Simulation summary

Task: estimate the DFT-r2SCAN result for AlAs2In3Sb2 (P3m1).
Answer: formation energy per atom -0.29 eV atom⁻¹

Task: estimate the MACE-MPA-0 (machine-learned potential) result for CoNiCu (P3m1).
Answer: volume per atom 11.3 Å³ per atom

Task: estimate the DFT-PBEsol result for CoPtPdSi3 (P4mm) (at 20 GPa).
Answer: volume per atom 11.8 Å³ per atom

Q: What does DFT (LDA) give for Li8O16SSe3 (P2)?
A: The calculated E_gap is 3.64 eV.

Q: What does SevenNet-l3i5 (machine-learned potential) give for Bi3Mg4O14Sb (C2/m)?
A: The lowest optical phonon frequency at Γ (imaginary shown as negative) is -144.1 1/cm.

Task: estimate the SevenNet-l3i5 (machine-learned potential) result for Cr2V3 (R-3m).
Answer: lowest optical phonon frequency at Γ (imaginary shown as negative) 140.3 1/cm

Q: What does TM give for Cd3S2Se (P6_3mc) (P = 2 GPa)?
A: The calculated E_gap is 1.03 eV.

Q: What does DFT-r2SCAN give for As2GaIn5Sb4 (Cm) (+0.5% isotropic strain within the (010) plane)?
A: The strain energy per atom is 0.446 meV per atom and the average in-plane stress (tensile positive) is 0.478 GPa.

Task: estimate the DFT-r2SCAN result for NiSi4TiW2 (Pm).
Answer: minimum first-shell coordination distance d_min of Ti 2.548 Å and maximum distance from Ti to its first-shell neighbors 2.704 Å

Task: estimate the DFT (LDA) result for KYNb2O6 (I-42m).
Answer: formation energy per atom -3.06 eV atom⁻¹

Q: What does rev-vdW-DF2 give for PtSn2Te6 (P-3m1) (-3.6% equibiaxial strain in (10-10), other strain components zero) (remark: doubtful)?
A: The strain energy per atom is 31.54 meV per atom.

Task: estimate the DFT (LDA) result for LiIn3P2Te2 (P-4m2) (remark: without LO-TO splitting).
Answer: highest phonon wavenumber at q = 0 (without LO–TO splitting) 378 1/cm